Computed values

crystal	symmetry	functional	remark	result
cubic Laves phase ScNi2	-	PET-MAD-S 1.6 (machine-learned potential)	without LO-TO splitting	top zone-centre optical mode 331 1/cm
orthorhombic Sr3NbN3	Cmcm	r2SCAN	-	Voigt–Reuss–Hill shear modulus 38.92 GPa; Hill-averaged Young's modulus 99.21 GPa; ν (Hill average) 0.275; longitudinal sound speed in the polycrystalline material 5.173 km s⁻¹; transverse wave speed cT in a polycrystalline solid 2.883 km s⁻¹
trigonal TiSnPtSe6	P3m1	rSCAN	-	DOS near EF (about ±0.2 eV) 0.142 states/eV per atom
β-manganese dioxide	P4_2/mnm	HSE06	-	magnetic moment 0.00 μ_B/atom